crystal & space group & system & method & specific Sharvin conductance, (001) plane [×10¹⁵ S/m²] & specific Sharvin conductance, (100) plane [×10¹⁵ S/m²] & specific Sharvin conductance, (110) plane [×10¹⁵ S/m²] & specific Sharvin conductance, (101) plane [×10¹⁵ S/m²] & specific Sharvin conductance, (111) plane [×10¹⁵ S/m²] \\
\hline
BaCd11 & I41/amd & r2SCAN structure & HSE06 & 0.215 & 0.254 & 0.247 & 0.236 & 0.244 \\